DFT results

When Li3AgLu4Se8 [P-3m1] is calculated with PET-OMAD-S (machine-learned potential), the atomic volume is 21.7 A^3/atom.
We ran PBEsol on AuInGeS4 [I-4] and found that its unit-cell parameter a is 5.651 angstrom, its cell parameter along the c axis is 10.22 angstrom, its mass density is 5.216 g/cm3 and its nearest-neighbor distance averaged over all atoms is 2.306 angstrom.